DFT results

hexagonal cadmium sulphide (uniaxial strain ε = +1% along [1-100]) was studied in EV93, where its theoretical band-gap energy equals 1.9 eV. Measurements on unstrained CdS (hexagonal, P63mc) find a band gap of 2.42 eV.

HfCoNiSi3 (R3m) (ε_biax = +0.5% in the (0001) plane) was studied in TM, where its average volume per atom equals 14 A^3/atom.